Simulation summary

[an optimally tuned hybrid (PBE-based, with a spin-orbit correction)] wurtzite-kesterite Ag2ZnSiS4: computed Eg^dir − Eg (optimally tuned hybrid) = 0.11 eV
[an optimally tuned hybrid (PBE-based, with a spin-orbit correction)] Ag2HgSiSe4 (I-42m): computed Eg^dir − Eg (optimally tuned hybrid) = 0.00 eV
[an optimally tuned hybrid (PBE-based, with a spin-orbit correction)] CsTlHg2Se4 (I222): computed Eg^dir − Eg (optimally tuned hybrid) = 0.14 eV
[an optimally tuned hybrid (PBE-based, with a spin-orbit correction)] ZrF4 (P4_2/m): computed Eg^dir − Eg (optimally tuned hybrid) = 0.00 eV
[an optimally tuned hybrid (PBE-based, with a spin-orbit correction)] AgCuZnGeTe4 (I-4): computed Eg^dir − Eg (optimally tuned hybrid) = 0.00 eV
[an optimally tuned hybrid (PBE-based)] open-framework Si (Si24): computed Eg^dir − Eg (optimally tuned hybrid) = 0.07 eV, tuned short-range exact-exchange mixing parameter = 18.8 %, Wannier spread Ω of the orbital used for tuning = 2.23 Å²
[an optimally tuned hybrid (PBE-based)] Al2Si2O7 (C2/c): computed Eg^dir − Eg (optimally tuned hybrid) = 0.00 eV, tuned short-range exact-exchange mixing parameter = 38.1 %, Wannier spread Ω of the orbital used for tuning = 0.81 Å²
[an optimally tuned hybrid (PBE-based, with a spin-orbit correction)] LaSe2 (P2_1/c): computed Eg^dir − Eg (optimally tuned hybrid) = 0.58 eV